Computed values

Within HSE06, Co₃Ni₄Pt₂ [C2/m] (remark: doubtful: it includes the strain energy of another functional's geometry) is found to have a formation enthalpy of -0.20 eV per atom.